First-principles data

## (010)-oriented orthorhombic Sc2InAl2N5 surface (space group Imm2), d_slab = 8.8 Å
r2SCAN+D3(BJ)-ATM results
conduction band minimum below the vacuum level: 2.32 eV

## (100)-oriented monoclinic Zn2Cr3O8 surface (space group C2/m), d_slab = 14.2 Å
HSE06 results
remark: doubtful
conduction band minimum below the vacuum level: 5.36 eV